Calculated properties

We ran r²SCAN+rVV10 on a single Mn adatom on H-terminated Si(111) (one H per surface Si atom) (remark: may depend on the cell and k-mesh) and found that its shortest interatomic distance to H at the top of the lowest hopping barrier is 1.74 Å, its height above the topmost atom of the clean surface at the saddle point of the lowest-barrier hop is -0.17 Å, its Bader charge at the transition state of the lowest-barrier hop is 0.64 e and its absolute Hirshfeld spin moment of the adatom at the saddle point of the easiest hop is 3.46 μB.

When a single Ir adatom on 4H-SiC(0001), with one H on each top Si atom is calculated with r²SCAN+rVV10 (remark: the adatom is metastable, as it's lower once it enters or rearranges the surface; it has partly or wholly broken a bond of the surface), the distance to the closest H atom at the energetically most favorable site is 1.58 Å, the adsorption height at the most stable site, measured from the clean surface's topmost atom is 0.42 Å, the net Bader charge at the lowest-energy adsorption site is -0.53 e and the Hirshfeld spin moment (absolute value) of the adsorbed atom at its global-minimum adsorption site is 0.73 μB.